compound & symmetry & system & method & result \\
\hline
diamond-cubic Ge & Fd-3m & C substituting for Ge, 1 in 32 & DFT (LDA) & substitution energy 2.3 eV \\
Sc2InN3 & P-3m1, no. 164 & (10-10) facet, 5.6 Å film & HSE06+D3(BJ)-ATM & calculated smallest direct gap 1.033 eV \\